Calculated properties

Calculations on a vacant oxygen site in monoclinic HfO₂ (on the O site with 4 Hf neighbours at a mean 2.20 Å, net spin 0 μB at charge 0 and 1 μB at charge -1) with DD-r²SCAN (remark: the host also self-traps holes; such values missed their lab check) yield an emission width at 0 K (hole capture at charge -1) of 0.47 eV.